binary-encounter-Bethe (BEB) theory on Hartree-Fock orbitals with an ωB97M-V threshold run on gaseous WO3, name: tungsten trioxide (remark: not checked against measurements; Hartree-Fock's electronic state may differ from DFT's) finished: total electron ionization (EI) cross-section maximum = 8.40 Å², electron energy at the peak of the ionisation cross section = 92 eV
r²SCAN on r²SCAN+rVV10 geometries run on amorphous Al2O3 with 7.2 F atoms/nm², O atom (bonded to H and C; donating an H bond to F) of intact adsorbed HCOOH, 0.90 nm⁻² coverage (remark: one small patch, and a learned potential made the glass; the surface is metastable, as it has a lower form; less sure, as electrons probably drifted into a level that the hole pulls down) finished: q_Bader(O) with the core hole (hole charge included) = -0.72 e, ΔN_Bader of the adsorbate (core-hole state minus ground state, overestimates charge transfer) = 0.15
PBE0-D3(BJ)//ωB97X-D3(BJ) run on gas-phase silylation reaction B(CH3)3 + Si2H6 → CH3B(CH3)SiH3 + SiH3CH3 (remark: not checked against measurements) finished: enthalpy of reaction at 298 K = 32.9 kJ/mol
ωB97M-V//ωB97X-D3(BJ) run on neutral loss of OCH3 on electron ionization of gaseous CF3OCH3 (products: CF3⁺ + OCH3 + 2 e⁻), parent molecule: methyl trifluoromethyl ether finished: Eth (thermochemical, 0 K) = 13.38 eV
G0W0@r²SCAN + r²SCAN relaxation energies run on MgO [Fm-3m, No. 225], Al in an interstitial position (Al_i) (remark: a lower state may be missing; the host's gap may be too narrow; not converged with the cell's size; not checked against measurements) finished: ε(2+/+) − Ev = 5.56 eV
RPBE//rev-vdW-DF2 run on the reaction N2H4* → 2 NH2* on Mo(110) precovered with 1.1 PhEt per nm², 1.75 nm² cell, PhEt: ethylbenzene (remark: not checked against measurements) finished: reaction energy at infinite separation of the adsorbed species = -2.65 eV
RPBE//rev-vdW-DF2 run on elementary step Ir(C2H4)* → Ir* + C2H4* on the Si termination of IrSi(011) (cell with b < a < c) (remark: this method puts whole depositions too far uphill) finished: reaction energy at infinite separation of the adsorbed species = 0.79 eV
r²SCAN+rVV10 run on polar orthorhombic (Pca21) Hf0.5Zr0.5O2, (111) film at -2% biaxial strain, one quasi-random Hf16Zr16O64 cell, single domain, axis 1 the long one and 3 along the polarization as counted from fluorite (remark: not checked against measurements) finished: stiffness matrix element C44 = 97 GPa, stiffness matrix element C55 = 105 GPa, stiffness matrix element C66 = 145 GPa